Calculated properties

Ba2ZnTeO6 in Fm-3m | r²SCAN | crystal density 6.93 g/cm^3 | energy relative to competing phases -41 meV per atom | E_coh per atom 4.69 eV atom⁻¹